DFT results

IrBr2Cl6 (C2/c, #15) by r2SCAN+rVV10 => nearest neighbours (Ir–Cl) 2.26 Å, nearest neighbours (Br–Cl) 2.36 Å
TlCuTiF6 (P-31c, #163) by r2SCAN => nearest neighbours (Ti–F) 1.89 Å, nearest neighbours (Cu–F) 2.19 Å, nearest neighbours (Tl–F) 2.80 Å
C5H9Br3O2 (P2_1/m, #11) by r2SCAN+rVV10 => nearest neighbours (C–H) 1.09 Å, nearest neighbours (C–O) 1.43 Å, nearest neighbours (C–Br) 1.94 Å
K4Ac3PuO8 (R-3m, #166) by r2SCAN+U => nearest neighbours (Pu–O) 2.44 Å, nearest neighbours (Ac–O) 2.52 Å, nearest neighbours (K–O) 2.88 Å
Ca3Pd4Ga4 (I-43m, #217) by r2SCAN => nearest neighbours (Pd–Ga) 2.38 Å, nearest neighbours (Ca–Ga) 3.15 Å
ZrTi2Cu (P4/mmm, #123) by r2SCAN => nearest neighbours (Ti–Cu) 2.68 Å, nearest neighbours (Zr–Ti) 3.02 Å
LiPb2InI6 (R3, #146) by r2SCAN+rVV10 => nearest neighbours (Li–I) 3.02 Å, nearest neighbours (Pb–I) 3.18 Å, nearest neighbours (In–I) 3.32 Å
FeW2Cl10 (C2/c, #15) by r2SCAN+U+rVV10 => nearest neighbours (W–Cl) 2.26 Å, nearest neighbours (Fe–Cl) 2.41 Å
Ca2Ga (Pnma) by r2SCAN => nearest neighbours (Ca–Ga) 3.08 Å
LaZr2Zn9 (R-3m) by r2SCAN => nearest neighbours (Zn–Zn) 2.58 Å, nearest neighbours (Zr–Zn) 2.98 Å, nearest neighbours (La–Zn) 3.06 Å
Ta4AlB10 (P6/mmm, #191) by r2SCAN => nearest neighbours (B–B) 1.76 Å, nearest neighbours (Al–B) 2.39 Å, nearest neighbours (Ta–B) 2.40 Å
CsTl2InCl6 (R-3, #148) by r2SCAN+rVV10 => nearest neighbours (In–Cl) 2.52 Å, nearest neighbours (Tl–Cl) 3.17 Å, nearest neighbours (Cs–Cl) 3.35 Å